formula & system & theory & remark & standard potential E° vs. SHE [V] \\
\hline
the aqueous half-reaction [As(C2O4)(OH)4]⁻ + 2 e⁻ ⇌ [AsO2(C2O4)]³⁻ + 2 H2O & ligand, in any protonation state: oxalate & PBE0-D3(BJ)/SMD//B3LYP-D4 with 12 explicit outer waters & the method's mean absolute error on like measurements is 0.19 V & -0.07 \\
one-electron reduction of aqueous [TiF(OH)(H$_2$O)$_4$]²⁺ to [TiF(OH)(H$_2$O)$_4$]⁺ & - & r2SCAN-D4/SMD//B3LYP-D4 with 12 explicit outer waters & the method's mean absolute error on like measurements is 0.30 V; a structure keeps a stray imaginary mode & -0.39 \\